Computed values

| Crystal | Case | Theory | Remark | QCC C_Q for Zn-67 [MHz] |
|---|---|---|---|---|
| low-density amorphous InGaZnO4 (5.24 g/cm³) | Zn atom (bonded to 4 O at 1.97 to 2.12 Å), pristine structure from quench run 6 | LAK on r2SCAN geometries | such values missed their lab check; a learned potential made the glass | 34.0 |